Computed values

With r2SCAN+rVV10, we obtain for rock-salt lead selenide a magnetization M of 0.00 μB per atom.
With DFT-HSE06, we obtain for orthorhombic Sr$_{2}$Si$_{5}$N$_{8}$ (Pmn2$_{1}$) a computed bandgap energy of 4.47 eV. In the lab, it shows an optical gap of 4.4 eV (approximate, reflection spectrum).
With DFT-r2SCAN, we obtain for orthorhombic CaNb$_{3}$O$_{6}$ (Immm) a heat of formation of -2.89 eV per atom.
With r2SCAN+rVV10, we obtain for rhombohedral In$_{3}$Te$_{4}$ (R-3m) a computed bandgap energy of 0.00 eV.
Calculations on CsDyHgTe3 (Cmcm) with HSE06+D3 yield a heat of formation of -1.18 eV per atom.
With DFT-r2SCAN, we obtain for cubic NbMnCo$_{2}$ (Fm-3m) a maximum atomic magnetic moment μ$_{max}$ of 3.58 μB, a saturation magnetization of 1.33 T, an abs((N_↑ − N_↓)/(N_↑ + N_↓)) at E$_{F}$ of 87 % and an energy by which FM order is favored over the best competing order of 99 meV per magnetic atom.
Calculations on the (010) surface plane of CrB-type tantalum monoboride with DFT-r2SCAN (remark: on (010), with the saddle 0.99 eV below the gas) yield a r²SCAN barrier height E$_{b}$ for dissociative chemisorption of gaseous H$_{2}$O of 0.00 eV.
Calculations on monoclinic Ta$_{2}$VC$_{3}$ (C2/m) with DFT-r2SCAN yield a density of 11.79 g/cm3, an energy relative to the most stable decomposition products of 45 meV/atom, a cohesive energy (E$_{coh}$) of 7.85 eV per atom and a DOS at the Fermi level of 0.31 per eV per atom.
With DFT-r2SCAN, we obtain for monoclinic Sr$_{2}$YbTaO$_{6}$ (P2$_{1}$/c) an elongation of the equilibrium morphology of 1.01, a flatness of the equilibrium crystal shape of 1.01, a relative area of the most exposed facet family in the Wulff construction of 23 %, a Wulff-shape surface energy Σγ_hkl A$_{hkl}$/ΣA_hkl of 1.28 J/m², an energy of formation for a particle 5 nanometres in size of -3.235 eV per atom and a sphericity of the Wulff shape of 0.94.
With DFT-HSE06, we obtain for ZnSe2 (P-421m) a computed bandgap energy of 2.31 eV.
Calculations on BiMgScSe4 (P2/m) with r2SCAN+rVV10 yield a shear modulus G of 33 GPa and a Young's modulus of elasticity of 83 GPa.
Calculations on tetragonal La$_{4}$Al$_{2}$O (I4/mmm) with r2SCAN+rVV10 yield a density of 5.20 g/cm3, an energy relative to the most stable decomposition products of 144 meV/atom, a cohesive energy (E$_{coh}$) of 4.94 eV per atom and a DOS at the Fermi level of 0.65 per eV per atom.
Calculations on orthorhombic Ti$_{3}$GeO$_{8}$ (Immm) with HSEsol yield a computed bandgap energy of 3.10 eV.
Calculations on hafnon (hafnium silicate) with r2SCAN (on a learned potential's structures, which DFT didn't relax again where its forces were small, with any size correction from that potential's own relaxations) yield an interstitial Cu migration barrier along the lowest-energy path of 0.015 eV.
With DFT-r2SCAN, we obtain for a neutral Nb vacancy in cubic niobium monoxide (Pm-3m) a M$_{tot}$(with vacancy) − M$_{tot}$(pristine) of 0.00 μB.
With r2SCAN+rVV10, we obtain for Rb4OI2 (I4/mmm) a density of 3.73 g/cm3, an energy relative to the most stable decomposition products of -5 meV/atom and a cohesive energy (E$_{coh}$) of 2.79 eV per atom.
With HSE06, as a correction to r2SCAN+U+rVV10, we obtain for the (0001) surface plane of rhombohedral CuMnCl$_{3}$ (R-3) a HSE06 ionization potential of 6.85 eV and an EA (HSE06) of 2.78 eV.
Calculations on Rb2Au3 (Immm) with DFT-r2SCAN yield a magnetization M of 0.00 μB per atom.
With DFT-r2SCAN, we obtain for NaMnAs (P4/nmm) a density of 4.14 g/cm3, an energy relative to the most stable decomposition products of -174 meV/atom and a cohesive energy (E$_{coh}$) of 3.08 eV per atom. Experimentally, it has a density of 4.09 g/cm³ (Cu2Sb type, measured density).
Calculations on rhombohedral indium gallium zinc oxide (R3m) with G0W0 from r2SCAN (with r2SCAN's spin-orbit coupling added) yield a computed E$_{g}$^dir (G0W0+SOC) of 3.46 eV and a computed minimum direct gap minus fundamental gap from G0W0 with spin-orbit coupling of 0.00 eV.
Calculations on orthorhombic CaInCrSe$_{4}$ (Imma) with DFT-r2SCAN yield a heat of formation of -1.09 eV per atom.
With r2SCAN+U, we obtain for trigonal Rb$_{2}$WF$_{6}$ (P-3m1) a density of 5.17 g/cm3 and an energy relative to the most stable decomposition products of -34 meV/atom.
With r2SCAN+rVV10, we obtain for LiAlS2 (Pna21) a heat of formation of -1.48 eV per atom.
With DFT-r2SCAN, we obtain for the (112) surface plane of tetragonal NaAl$_{12}$ (I4/mmm) a surface energy per unit area of 0.84 J/m².
Calculations on Ba3Y2O6 (I4/mmm) with DFT-r2SCAN yield a CBM effective mass of 1.30 m_e.
Calculations on scheelite-type sodium pertechnetate with DFT-r2SCAN yield a heat of formation of -1.79 eV per atom.
With r2SCAN+rVV10, we obtain for hexagonal Sc$_{2}$InS (P6$_{3}$/mmc) a shear modulus G of 52 GPa and a Young's modulus of elasticity of 129 GPa.
With DFT-r2SCAN, we obtain for orthorhombic EuAu$_{2}$Hg (Cmcm) an atomic volume of 23.1 Å³ per atom.
Calculations on the (10-10) surface plane of hexagonal Y$_{6}$FeBi$_{2}$ (P-62m) with DFT-r2SCAN yield a WF of 3.10 eV.
Calculations on SrYCuTe3 (Cmcm) with the study of doping limits (r2SCAN+rVV10, against HSE06's band edges) yield an n-type dopability limit below the conduction-band minimum (CBM) of 0.44 eV, a p-type Fermi-level pinning energy above the valence-band maximum of -0.23 eV and a max(n-type doping limit below CBM, p-type doping limit above VBM) of 0.44 eV.
With DFT-r2SCAN, we obtain for the (201) surface plane of orthorhombic NbPt$_{3}$ (Pmmn) a surface energy per unit area of 2.13 J/m².
Calculations on LiMg15 (P-6m2) with DFT-r2SCAN yield a {0001} Wulff area fraction of 21.2 %.